Task: estimate the vdW-DF3-opt1 result for Ta2Pd2GeSi [Pmc21].
Answer: ΔEf -0.52 eV atom⁻¹

Q: What does PET-OMat-S (machine-learned potential) give for AlGa6Mg [P4/mmm, tetragonal]?
A: The Voigt–Reuss–Hill shear modulus is 7.40 GPa, the Young's modulus E in the Hill approximation is 21.08 GPa, the elastic stiffness c11 is 56.65 GPa, the elastic stiffness c12 is 43.39 GPa, the elastic stiffness c13 is 40.17 GPa and the elastic stiffness c33 is 59.60 GPa.